Computed values

PBEsol on r2SCAN geometries gives vacancy-mediated Zn diffusion in TiAl3 in #139 (substituting for Al, as a complex with a vacant Al site) (remark: the same calculation in r2SCAN missed its lab check; an upper bound) a diffusion activation energy at constant vacancy concentration of 0.82 eV. r²SCAN predicts that vacancy-mediated Zn diffusion in TiAlN2 in #141 (ordered alloy, substitutional on the N site, paired with a N vacancy) (remark: this method missed its lab check) has a diffusion activation energy at constant vacancy concentration of 2.58 eV. RPBE on r2SCAN geometries predicts that Mg migration by the vacancy mechanism in TiSi2 in Fddd (on Si's site, paired with a vacancy of Si, axes a < b < c) (remark: the same calculation in r2SCAN missed its lab check) has a diffusion activation energy at constant vacancy concentration of 0.61 eV. r²SCAN predicts that vacancy-mediated Cu diffusion in TaN in #187 (substituting for N, as a complex with a vacant N site) (remark: this method missed its lab check; may not be converged with the cell's size) has a diffusion activation energy at constant vacancy concentration of 2.53 eV. optB86b-vdW on r2SCAN geometries gives Ni migration by the vacancy mechanism in ZrN in Fm-3m (on N's site, paired with a vacancy of N) (remark: the same calculation in r2SCAN missed its lab check) a diffusion activation energy at constant vacancy concentration of 3.02 eV. r²SCAN gives vacancy-mediated Co diffusion in TaSi2 in #180 (substituting for Si, as a complex with a vacant Si site) (remark: this method missed its lab check) a diffusion activation energy at constant vacancy concentration of 0.77 eV. optB86b-vdW on r2SCAN geometries predicts that vacancy-mediated Ni diffusion in TiC in #225 (substituting for C, as a complex with a vacant C site) (remark: the same calculation in r2SCAN missed its lab check) has a diffusion activation energy at constant vacancy concentration of 2.18 eV. PBEsol on r2SCAN geometries predicts that vacancy-mediated Cu diffusion in VN in #187 (substituting for N, as a complex with a vacant N site) (remark: the same calculation in r2SCAN missed its lab check; an upper bound) has a diffusion activation energy at constant vacancy concentration of 2.18 eV.